pyrochlore lanthanum dititanate by DFT (LDA) → conduction-band effective mass 0.88 m0
rhombohedral ordered Sc0.5In0.5N (R-3m) by DFT-PBE → conduction-band effective mass 0.41 m0
tetragonal barium titanate by DFT-PBE → conduction-band effective mass 0.66 m0; vs measured: electron mass = 6.5 m_e (n-type)
trigonal Cs2NaI3 (P-3m1) by LAK → conduction-band effective mass 0.35 m0
monoclinic CaLa2TiO6 (P21/c), [010] axis strained by +1.5%, remaining dimensions unchanged by DFT-PBEsol (remark: doubtful: the differences between the cells may be largely numerical noise or rounding) → conduction-band effective mass 1.68 m0
trigonal InBN2 (P3m1) by DFT (LDA) → conduction-band effective mass 0.19 m0
SrCaTi2O6 (Cmmm) by DFT-PBE → conduction-band effective mass 0.59 m0
trigonal ordered W0.5Mo0.5S0.5Se1.5 (P3m1) by PBE+D3(BJ) → conduction-band effective mass 0.50 m0